DFT results

Compound	Case	Method	Remark	ICOHP(H-O), mean for added H bonded to 1 O [eV]	Mean H-O bond order (ICOBI) for added H bonded to 1 O
structurally rearranged OH-functionalized amorphous Ta₂O₅ that has adsorbed 3.1 HF molecules per square nanometer	1.27 nm² cell	r²SCAN+rVV10	from a provisional projection; one patch of a glass that a learned potential made	-9.20	0.76
structurally rearranged OH-functionalized amorphous InGaZnO₄ that has adsorbed 1.7 HF molecules per square nanometer	1.16 nm² cell	r²SCAN+rVV10	a rebuilt layer, which a real surface needn't reach; from a provisional projection; one patch of a glass that a learned potential made	-9.23	0.76
hydroxylated MgO(111) surface (13.1 bridging OH per nm²) after adsorption of 8.7 HF per nm²	0.92 nm² cell	r²SCAN+rVV10	a rebuilt layer, which a real surface needn't reach; from a provisional projection	-9.25	0.76
initially clean bixbyite In₂O₃(111) after adsorption of 10.1 HBr/nm²	1.78 nm² cell	r²SCAN+rVV10	a rebuilt layer, which a real surface needn't reach; from a provisional projection	-8.82	0.73
surface-hydroxylated m-HfO₂(001) having 7.6 bridging hydroxyls (OH) per nm² and then taking up 0.9 HCl/nm²	1.05 nm² cell	r²SCAN+rVV10	from a provisional projection	-9.19	0.75
surface-hydroxylated m-ZrO₂(1̄11) having 4.5 bridging hydroxyls (OH) per nm² and then taking up 1.5 HF/nm²	1.33 nm² cell	r²SCAN+rVV10	a rebuilt layer, which a real surface needn't reach; from a provisional projection	-9.08	0.78
initially bare anatase TiO2(101), after adsorbing 0.9 HF per nm²	1.16 nm² cell	r²SCAN+rVV10	from a provisional projection	-9.36	0.77
originally bare (101̄0) face of wurtzite-type ZnO after uptake of 3.0 HCl molecules per square nanometer	1.34 nm² cell	r²SCAN+rVV10	from a provisional projection	-9.26	0.77
initially bare bixbyite Y2O3(111), after adsorbing 3.1 HF per nm²	1.94 nm² cell	r²SCAN+rVV10	from a provisional projection	-9.37	0.83
initially bare a-Al₂O₃ with 14.4 HF adsorbed per nm²	1.11 nm² cell	r²SCAN+rVV10	a rebuilt layer, which a real surface needn't reach; from a provisional projection; one patch of a glass that a learned potential made; the slab may be too thin	-9.27	0.74
rearranged configuration of a-SiO₂ with free surface OH after HCl adsorption at 0.7 molecules/nm²	1.45 nm² cell	r²SCAN+rVV10	a rebuilt layer, which a real surface needn't reach; from a provisional projection; one patch of a glass that a learned potential made	-9.30	0.78
restructured clean β-Ga₂O₃(010) after a surface uptake of 10.2 HBr nm⁻²	1.37 nm² cell	r²SCAN+rVV10	a rebuilt layer, which a real surface needn't reach; from a provisional projection	-8.92	0.72